First-principles data

* zinc-blende SiGe [F-43m], Cu on Si's site, an ordered alloy, net spin 0 μB at charge -1 and 1 μB at charge -2: HISS (remark: the spin is unsure) configuration-coordinate difference ΔQ between the q = -1 and q = -2 equilibrium geometries 1.74 amu^½ Å, largest atomic displacement between the -1 and -2 charge states 0.07 Å
* isolated Co adatom at the A-type step (square microfacet) of Pt(111): transition-state theory on r²SCAN+rVV10 with PBEsol's prefactor (remark: this method missed its lab check on barriers; the slab's magnetism may be an artefact; the prefactor is assumed, and may be tenfold off) exchange rate per path for step descent at 25 °C 1e+06 s⁻¹, exchange rate per path for step descent at 100 °C 2e+07 s⁻¹, exchange rate per path for step descent at 250 °C 6.2e+08 s⁻¹, exchange rate per path for step descent at 400 °C 4.1e+09 s⁻¹
* MoP [P-6m2], structure type WC, shear plane (0001), shear direction [2-1-10], other σij = 0: r2SCAN meta-GGA strain energy at 21% shear strain 294.2 meV per atom
* otherwise clean GaAs(001)-c(4×4)β, reaction C(CH3)3* → H* + CH2C(CH3)2(g) (β-hydride elimination; the group's β H atom goes to a surface As atom that is two bonds from its site) at the two atoms of one dimer (As-C(CH3)3 and bare As), central dimer of the block, 1.28 nm² surface cell: r²SCAN+rVV10 (remark: not checked against measurements; a higher saddle may lie on the way; the saddle covers only part of the step) forward reaction barrier, Ea,fwd 1.36 eV
* fluorinated β-Ga2O3(010) with 11.6×10¹⁴ F/cm², ligand transfer F* + CH3COCl → Cl* + CH3COF, which hands Cl to a top Ga atom (originally bonded to 3 F and 2 O), 1.37 nm² supercell: HSE06-D3(BJ)//r²SCAN+rVV10 (remark: not checked against measurements; the ligand ends on another atom; the surface is metastable, as it has a lower form) reaction energy from the most stable bound state found to the separated products 1.01 eV
* quartz (SiO2) [P3221], complex formed by an interstitial Cu atom and a Zr-on-Si substitution (Cu_{i}–Zr_{Si}), charge 0, spin 1/2, about C1 symmetry, nucleus: O with 1 Si at 1.59 Å and 1 Zr at 2.00 Å, 2.44 Å from the atom with the most spin: HSE06 hybrid DFT (remark: this charge is never the stable one) ¹⁷O Fermi contact term -44.0 MHz, anisotropic ¹⁷O hyperfine coupling constant b (A∥ = a + 2b) -15.3 MHz, ¹⁷O quadrupole coupling constant -2.58 MHz, EFG asymmetry (Vxx − Vyy)/Vzz 0.38, site spin magnetisation (Voronoi-cell integration) 0.106 electrons, atomic s spin population ρs (PAW sphere) 0.005 electrons
* Mo3Al [Pm-3n], structure type Cr3Si, shear plane (001), shear direction [110], other σij = 0: RPBE Cauchy shear stress at 1.4% shear strain 1.42 GPa, Cauchy shear stress at 3.5% shear strain 3.53 GPa, Cauchy shear stress at 7% shear strain 6.94 GPa, Cauchy shear stress at 10.5% shear strain 10.2 GPa, Cauchy shear stress at 14% shear strain 13.1 GPa, Cauchy shear stress at 17.5% shear strain 15.6 GPa
* heavily Mn-doped 4H-SiC (P6_3mc) with 2.78% substitution on the Si sublattice (1.3×10²¹ cm⁻³), ordered array of neutral impurities on quasi-cubic (k) sites, 4 nearest-neighbor C, pure host's r2SCAN lattice, local symmetry 3m, spin-orbit coupling neglected: HSE06 on r²SCAN geometries (remark: not checked against measurements; another form is close in energy, and other methods may prefer it) calculated ⟨E⟩ of the 3rd-lowest majority-spin impurity band in the gap w.r.t. the valence band top 2.09 eV, calculated bottom of the third-lowest majority-spin impurity band in the gap (above the valence band edge) 2.06 eV, calculated top of the third-lowest majority-spin impurity band in the gap (above the valence band edge) 2.21 eV, third-lowest in-gap impurity band occupancy, majority channel 0.0 %, share on Mn of the third-lowest majority-spin impurity band in the gap 48 %, share on Mn's neighbors of the third-lowest majority-spin impurity band in the gap 25 %
* Mo [Im-3m], brittle cleavage along a (100) sheet of W solutes occupying Mo lattice sites, 2.52 W atoms/nm² (1 per 4 primitive surface cells), charge-neutral supercell, cleaved between atomic layers 1.58 Å apart: r²SCAN+rVV10 on r²SCAN geometries (remark: not checked against measurements; r2SCAN probably overstates the clean faces' magnetism) Griffith work of fracture after relaxation (both fracture surfaces together) 7.67 J m⁻²
* gas-phase ion-pair formation e⁻ + LaEt3 → LaEt2⁺ + C2H5⁻ + e⁻: r²SCAN-D4//ωB97X-D3(BJ) (remark: not checked against measurements) thermodynamic threshold energy at 0 K 7.56 eV
* amorphous La2Si2O7 network, reaction Si-O + H2 → Si-H + H-O of one molecule with one Si-O bond, for one 1.59 Å Si–O bond chosen for a low-energy transition state, attacked Si bonded to 4 O, leaving O bonded to 1 Si and 2 La at 94° and 114° to that bond: PBE0-D3(BJ) on r²SCAN+rVV10 geometries (remark: the same calculation in r2SCAN+rVV10 missed its lab check on reaction energies; a learned potential made the glass; other bonds change too; the search is unsure in glasses with a metal; the attacked bond doesn't fully break) ΔE_rxn (vs. free molecule + empty glass, negative = favourable) 0.77 eV
* HfZrO4 [Pc], S-on-O substitution (S_{O}), O site, CN = 2 Hf + 1 Zr, ⟨d⟩ = 2.11 Å, M = 0 μB (q = +2) and 1 μB (q = +1), metastable geometry for q = +1: DD-r²SCAN (remark: a lower electronic state was found; one charge is never the lowest (negative U); one vibration describes it poorly; such values missed their lab check) electron–phonon coupling strength (Huang–Rhys factor) in charge state +2, from the geometry of charge state +1 45, effective phonon energy at charge +2, +2/+1 configuration coordinate 58 meV, electron–phonon coupling strength (Huang–Rhys factor) in charge state +1, from the geometry of charge state +2 100, effective phonon energy at charge +1, +2/+1 configuration coordinate 27 meV
* gaseous ZrCl2Br, name: bromodichlorozirconium: G0W0@ωB97X-D3(BJ)//ωB97X-D3(BJ) (remark: not checked against measurements) EB of occupied level 7 (numbered from the HOMO, degenerate levels grouped) 13.2 eV, EB of occupied level 8 (numbered from the HOMO, degenerate levels grouped) 13.6 eV, EB of occupied level 9 (numbered from the HOMO, degenerate levels grouped) 23.8 eV, EB of occupied level 10 (numbered from the HOMO, degenerate levels grouped) 24.7 eV, EB of occupied level 11 (numbered from the HOMO, degenerate levels grouped) 38.0 eV, EB of occupied level 12 (numbered from the HOMO, degenerate levels grouped) 38.7 eV
* monoclinic ZrO2 [P21/c], Tc on Zr's site, charge 0, spin 3/2, about C1 symmetry, nucleus: O with 1 Tc at 2.12 Å and 3 Zr at 2.16 to 2.29 Å, 2.12 Å from the atom with the most spin: r²SCAN on HSE06 geometries (remark: in a test radical the isotropic part was over 25% off the all-electron value) ¹⁷O Fermi contact term -5.47 MHz, anisotropic ¹⁷O hyperfine coupling constant b (A∥ = a + 2b) 1.83 MHz
* beta-Si3N4 [P63/m], complex formed by an interstitial H atom and a N vacancy (H_{i}–V_{N}), N sublattice position coordinated by 3 Si atoms, mean separation 1.73 Å, total spin magnetization 1 μB (charge state +1), 0 μB (charge state 0), metastable state of the +1 defect: HISS (remark: one charge is never the lowest (negative U); such barriers missed their lab check, and real ones can be far lower) electron capture barrier from Marcus theory (initial charge state +1) 1.83 eV, classical barrier for hole capture at charge state 0 (configuration-coordinate diagram) 0.01 eV, nonradiative hole capture barrier in the Marcus approximation, charge state 0 before capture 0.02 eV
* Ti2AlN [P63/mmc], Cr hopping between interstitial positions: PBEsol on r²SCAN geometries magnetic moment of the chromium atom in the minimum-energy configuration 1.26 μ_B
* amorphous Ga-Zn oxide (Ga:Zn = 5:1), O atom (bonded to 3 Ga; 3.43 Å from the defect) at interstitial H (charge -1; as a hydroxyl; nearest metals Zn at 2.5 Å, Ga at 2.5 Å, Ga at 2.5 Å, Ga at 2.6 Å and Ga at 2.8 Å): r2SCAN meta-GGA (remark: not checked against measurements; a learned potential made the glass; metals trap two of the electrons; includes a lasting rearrangement of the glass; without the cell's charged background, about 0.2 eV higher per unit of positive charge; with the core hole its sign may differ) initial-state chemical shift of the O 1s binding energy from its mean in the defect-free film -0.13 eV, initial-state O 1s core-level binding energy shift relative to the same atom in the defect-free structure -0.11 eV
* hexafluorobutadiene adsorbed on bare monoclinic HfO2(001), coverage 0.95 per nm², reacted: split into C4F4 (on Hf and O) and 2 × F (on Hf), 2 C-F bonds opened: r²SCAN+rVV10 (remark: not checked against measurements; the surface is metastable, as it has a lower form; other products may be lower) E_ads for reactive adsorption from the gas phase (negative if exothermic) -6.03 eV
* bare Si(001) slab with the (2×1) reconstruction, band of the scissor of SiH2 bonded to C and Ge (one mode per cell) at the reacting site after the step SiH3CH3(g) → SiH2CH3* + H* (at the two atoms of one dimer (bare Si and bare Ge)), 2.4 nm² surface cell: r²SCAN+rVV10 (remark: not checked against measurements; the product may have lower forms) integrated IR absorption intensity per cell, polarised along the surface normal 3.4 km/mol
* an extra W atom in amorphous HfAl2O5, mean over cells' lowest sites: DD-PBE0 on r²SCAN geometries (remark: not checked against measurements; a learned potential made the glass) (5+/4+) charge transition level above the VBM 3.04 eV, (4+/3+) charge transition level above the VBM 4.06 eV, (3+/2+) charge transition level above the VBM 4.47 eV, (2+/0) charge transition level above the VBM 4.76 eV
* bare MgO(100), ordered monolayer of the amine C6H7N (R-NH2 → RNH2*, R = phenyl): rev-vdW-DF2 (remark: not checked against measurements; a small difference, which magnifies errors; at one density or more, not every molecule is bonded to the surface) reaction energy ΔEr per molecule inserted into the monolayer (from 3.79 to 4.55 molecules/nm², negative if downhill) -0.7 eV
* aqueous-phase TS1 for cleavage of the In-O bond of the In2O3 cluster model InCl2(H2O)-OIn(OH)2(H2O) by H2O2, with the O-O bond of H2O2 conserved, 3 further explicit waters, etchant at 1 mol/L, a path on which the metal first binds the new group; at this point: In-O forms: B3LYP-D4/C-PCM In(central)–O(leaving) bond length 2.163 Å, imaginary frequency magnitude 91 cm-1, bond-forming In–O distance 2.968 Å, ∠(incoming group···central atom–leaving group) 83 deg
* amorphous Ga-Zn oxide (Ga:Zn = 2:1), O atom (bonded to 2 Ga and 1 Zn at 1.82 to 1.98 Å) (the higher in coupling of 2 such), defect-free, quenched sample 8: HSE06 on r²SCAN geometries (remark: such values missed their lab check; a learned potential made the glass) ¹⁷O NMR quadrupolar coupling parameter C_Q 6.16 MHz
* amorphous In-Ga-O with In:Ga = 1:2, O atom (bonded to 2 In and 2 Ga; 2.50 Å from the defect) at an O vacancy holding one H (charge -1; as H on metal; the missing O was bonded to 3 In and 1 Ga; nearest metals Ga at 1.8 Å, In at 2.2 Å, In at 2.4 Å, In at 2.7 Å and Ga at 2.8 Å): HSE06 on r²SCAN geometries (remark: such values missed their lab check; a learned potential made the glass; metals trap two of the electrons, and in HSE06 such forms are almost never as stable as charge +1; includes a lasting rearrangement of the glass) ¹⁷O NMR quadrupolar coupling parameter C_Q 3.49 MHz
* bare (100)-oriented germanium surface with asymmetric dimers in a primitive (2×2) pattern, F atom (in F2S; bonded to S; one of 2 alike) of reacted SF4 (split into F2S (on Ge) and 2 × F (on Ge)), adsorbed at an areal density of 0.78/nm²: r²SCAN ΔSCF on r²SCAN+rVV10 geometries (remark: its lab check passed, but had no case like this; other products may be lower; less sure, as electrons probably drifted into a level that the hole pulls down) F 1s binding energy (referenced to the vacuum level of the adsorbate-free surface, calibrated to one measured line) 690.85 eV
* the reaction Ni(EtCp)2(g) + 2/3 Si3H8(g) → NiSi2(s) + 2 cyclo[C(CHCH3)CHCHCHCH](g) + 11/3 H2(g): RPBE//rev-vdW-DF2 (remark: this method missed its lab check, putting depositions too far uphill) electronic reaction energy ΔEr -0.03 eV, ΔG_rxn (200 °C, each gas at 1 bar) -2.70 eV, ΔG_rxn (300 °C, each gas at 1 bar) -3.16 eV, ΔG_rxn (400 °C, each gas at 1 bar) -3.64 eV
* regular Si-O bond near the interface of SiO2 on relaxed Si0.25Ge0.75(001), 0.4 Å into the Si0.25Ge0.75 from interface 1, total charge 0, reaction: Si-O + H2 → Si-H + H-O: r2SCAN meta-GGA (remark: one path at one site in one model; not checked against measurements) forward activation energy 2.21 eV
* 3C-SiC (F-43m) containing 3.0×10²¹ cm⁻³ of substitutional In_C (6.25% of the C sublattice), periodic dopants in the neutral charge state, lattice vectors of the r2SCAN-relaxed undoped host, spin-orbit effects omitted: LAK on r²SCAN geometries (remark: not checked against measurements; the conduction band edge is ill-defined) minority-spin energy shift of the lowest split CBM component (doped minus undoped) -0.818 eV, spectral weight (SW) of the lowest-energy minority-spin level arising from CBM splitting 26 %, energy of the second-lowest minority-spin CBM-derived level relative to the undoped CBM 0.329 eV, minority-spin spectral weight of the second-lowest CBM sublevel 63 %
* interstitial O near SiO2-covered polar faces of GaN, 0.8 Å into the amorphous SiO2 from interface 1, the Ga face, (0001), of GaN against SiO2, bonded to 2 Ga + 1 Si at charge +1, bonded to 1 Ga + 1 Si at charge -2: HISS (remark: one site in one model; the defect moves or rebonds away from this site; the same calculation in HSE06 missed its lab check) effective U for charge state 0 1.95 eV, effective U for charge state -1 -0.31 eV
* hexagonal La2O3, complex formed by an interstitial H atom and a Sr-on-La substitution (H_{i}–Sr_{La}), charge -1, spin 1/2, about Cs symmetry, nucleus: O with 3 La at 2.32 to 2.41 Å, 1 Sr at 2.44 Å and 1 H at 2.47 Å, 2.47 Å from the atom with the most spin, mean of 2 alike: DD-PBE0 on HSE06 geometries (remark: this charge is never the stable one) ¹⁷O Fermi contact term -12.6 MHz, anisotropic ¹⁷O hyperfine coupling constant b (A∥ = a + 2b) -10.6 MHz, ¹⁷O quadrupole coupling constant 0.56 MHz, site spin magnetisation (Voronoi-cell integration) 0.060 electrons
* Ge4SeS3 [P-1], C-on-Ge substitution (C_{Ge}), ordered alloy, Wyckoff position 2i with 2 S and 1 Se neighbors at an average distance of 2.47 Å: HSE06 hybrid DFT (remark: unreliable, as a larger cell changes the relaxation energy greatly) dFC (electron capture, initial charge state +1) 0.23 eV, average vibrational quantum for electron capture by a centre of charge +1 26 meV
* SiH2I2* → SiH2I* + I* on tetragonal MoSi2(112), Si-terminated, 1.8 C6H6 nm⁻² precoverage, supercell area of 1.65 nm²: optB88-vdW//rev-vdW-DF2 (remark: the same calculation in rev-vdW-DF2 missed its lab check on clean surfaces' barriers; an adsorbed state may be short-lived) Ea,rev (from separately adsorbed products) 1.42 eV